{"compound": "Mg2Sn2P3As", "space_group": "C2", "system": "+0.75% biaxial strain in the (001) plane", "method": "HISS", "remark": "without LO-TO splitting", "highest phonon wavenumber at q = 0 (without LO–TO splitting) [cm-1]": 366}
{"compound": "Al2STe2", "space_group": "Imm2", "method": "WC", "remark": "without LO-TO splitting", "highest phonon wavenumber at q = 0 (without LO–TO splitting) [cm-1]": 463}
{"compound": "TaNiCu", "space_group": "P-6m2", "method": "MACE-MPA-0 (machine-learned potential)", "remark": "without LO-TO splitting", "highest phonon wavenumber at q = 0 (without LO–TO splitting) [cm-1]": 243}
{"compound": "BaCaCO3F2", "space_group": "P63/mmc", "method": "GGA-PBEsol", "remark": "without LO-TO splitting", "highest phonon wavenumber at q = 0 (without LO–TO splitting) [cm-1]": 1461}
{"compound": "AlB2-type HfB2", "space_group": "#191", "system": "ε_biax = +2.25% in the (10-10) plane", "method": "HSE06", "remark": "without LO-TO splitting", "highest phonon wavenumber at q = 0 (without LO–TO splitting) [cm-1]": 835}
{"compound": "YZrAs2", "space_group": "R-3m", "system": "on the lattice of YZrP2", "method": "HSE06", "remark": "without LO-TO splitting", "highest phonon wavenumber at q = 0 (without LO–TO splitting) [cm-1]": 276}
{"compound": "orthorhombic MgPd5", "space_group": "#65", "system": "pressurized to 1.5 GPa", "method": "EAM (force field)", "remark": "without LO-TO splitting", "highest phonon wavenumber at q = 0 (without LO–TO splitting) [cm-1]": 353}
{"compound": "B2 TiRu", "space_group": "#221", "method": "GGA-PBEsol", "remark": "without LO-TO splitting", "highest phonon wavenumber at q = 0 (without LO–TO splitting) [cm-1]": 231}
{"compound": "hexagonal TaNiSb", "space_group": "#194", "method": "GGA-PBEsol", "remark": "without LO-TO splitting", "highest phonon wavenumber at q = 0 (without LO–TO splitting) [cm-1]": 214}
{"compound": "rhombohedral CdHg3ZnS5", "space_group": "#160", "method": "r²SCAN", "remark": "without LO-TO splitting", "highest phonon wavenumber at q = 0 (without LO–TO splitting) [cm-1]": 320}
{"compound": "rhombohedral TiTa4", "space_group": "#166", "system": "ε_biax = -1.2% in the (0001) plane", "method": "HISS", "remark": "without LO-TO splitting", "highest phonon wavenumber at q = 0 (without LO–TO splitting) [cm-1]": 191}
{"compound": "tetragonal BaMg4Sn2Si", "space_group": "#123", "system": "at the lattice parameters of BaMg4Ge2Si", "method": "GGA-PBEsol", "remark": "without LO-TO splitting", "highest phonon wavenumber at q = 0 (without LO–TO splitting) [cm-1]": 316}
{"compound": "tetragonal ScAlN2", "space_group": "#129", "system": "pressurized to 1.5 GPa", "method": "GGA-PBEsol", "remark": "without LO-TO splitting", "highest phonon wavenumber at q = 0 (without LO–TO splitting) [cm-1]": 779}
{"compound": "rhombohedral ZrOHI", "space_group": "#166", "system": "pressurized to 4 GPa", "method": "PET-OMAD-S+D3(BJ) (machine-learned potential)", "remark": "without LO-TO splitting", "highest phonon wavenumber at q = 0 (without LO–TO splitting) [cm-1]": 1341}
{"compound": "rhombohedral Al6Si5", "space_group": "#167", "method": "r²SCAN", "remark": "without LO-TO splitting", "highest phonon wavenumber at q = 0 (without LO–TO splitting) [cm-1]": 427}
{"compound": "rhombohedral In4As3Sb", "space_group": "#160", "method": "GGA-PBEsol", "remark": "without LO-TO splitting", "highest phonon wavenumber at q = 0 (without LO–TO splitting) [cm-1]": 213}